Computed values

PbZrO₃ (space group No. 74), Sc on the Zr site (Sc_Zr), 1 in 6; HSE06; substitution energy E_sub 2.59 eV
La2Ni2GeSi (space group P4mm), As substituting for Si, 1 in 4; HSE06; substitution energy E_sub -1.08 eV
LaZr₄Se₈ (space group No. 166), W on the Zr site (W_Zr) (site 2 of 2), 1 in 16; r2SCAN; substitution energy E_sub 4.26 eV
In₃Ga₂AsSb₄ (space group No. 5), Ge on the Ga site (Ge_Ga) (site 2 of 2), 1 in 6; r2SCAN (remark: doubtful); substitution energy E_sub 1.11 eV
Ta₂Mo₂SSe₇ (space group No. 6), I on the Se site (I_Se) (site 4 of 7), 1 in 14; PET-MAD-S 1.6 (machine-learned potential) (remark: doubtful: it includes the strain energy of another functional's geometry); substitution energy E_sub 0.49 eV
Bi₂TeO₅ (space group No. 39), Hf on the Bi site (Hf_Bi) (3-fold site), 1 in 8; r²SCAN+D3(BJ) (remark: doubtful); substitution energy E_sub -5.00 eV
L12 PdCu3 (space group Pm-3m), Cr substituting for Cu, 1 in 24; PET-OMat-S (machine-learned potential); substitution energy E_sub 0.65 eV
Sc₂SiTe (space group No. 166), As on the Si site (As_Si), 1 in 7; OFR2 (remark: doubtful: it includes the strain energy of another functional's geometry); substitution energy E_sub -1.92 eV